DFT results

Q: What does transition-state theory on ωB97M-V//r²SCAN+rVV10 with a CCSD(T) cluster correction give for the reaction AsH3(g) + H* → AsH2* + H2(g) (exchange with a surface group; the two bonds swap partners) at a surface Si atom that is rebonded to a step on H-covered Si(001)-2×1 with rebonded SB steps (4.73 nm² cell) (remark: not checked against measurements; a lower path may exist)?
A: The log10(rate/s⁻¹) per free site from the gas at 1 Torr, 400 °C is -13.5, the log10(rate/s⁻¹) per free site from the gas at 1 Torr, 600 °C is -9.6, the log10(rate/s⁻¹) per free site from the gas at 1 Torr, 800 °C is -7.2, the log10(rate/s⁻¹) per free site from the gas at 1 Torr, 1000 °C is -5.4, the log10 of the surface reaction rate constant in s⁻¹, starting from the adsorbed state, at 400 °C is -6.4 and the log10 of the surface reaction rate constant in s⁻¹, starting from the adsorbed state, at 600 °C is -2.2.

Task: estimate the transition-state theory on ωB97M-V//r²SCAN+rVV10 result for the etch step (*O)3Si(OH) + HF(g) → (*O)2SiF(OH) + *OH (HF breaking the Si-O back bond) on amorphous SiO$_2$ surface with an OH density of 4.1 nm⁻² (at a site where one Si atom starts bonded to O at 1.59, O at 1.61, O at 1.64, O at 1.65 Å, 1.45 nm² cell) (remark: r2SCAN+rVV10 missed its lab check on barriers; a higher saddle may lie on the way; one patch of a glass that a learned potential made; one site of one small amorphous model; the surface is metastable, as it has a lower form).
Answer: log10(rate/s⁻¹) per free site, from the gas at 1 Torr and 25 °C -10.2, log10(rate/s⁻¹) per free site, from the gas at 1 Torr and 250 °C -4.9, log10(rate/s⁻¹) per free site, from the gas at 1 Torr and 600 °C -2.0, log10 of the surface reaction rate constant in s⁻¹ at 25 °C, from the adsorbed state -9.7, log10 of the surface reaction rate constant in s⁻¹ at 250 °C, from the adsorbed state -0.1 and log10 of the surface reaction rate constant in s⁻¹ at 600 °C, from the adsorbed state 5.1

Q: What does transition-state theory on RPBE//r²SCAN+rVV10 give for the reaction Si2H6(g) → Si2H5* + H* (dissociative adsorption) at neighbouring atoms of two dimers in one row (bare Ge and bare Ge) on bare silicon (001) wafer surface, 2×1 reconstructed (2.36 nm² cell) (remark: r2SCAN+rVV10 missed its lab check on barriers; a state with two lone dangling bonds may have a lower, spin-polarized form)?
A: The log10(rate/s⁻¹) per free site from the gas at 1 Torr, 400 °C is -4.3, the log10(rate/s⁻¹) per free site from the gas at 1 Torr, 600 °C is -2.9, the log10(rate/s⁻¹) per free site from the gas at 1 Torr, 800 °C is -2.0 and the log10(rate/s⁻¹) per free site from the gas at 1 Torr, 1000 °C is -1.4.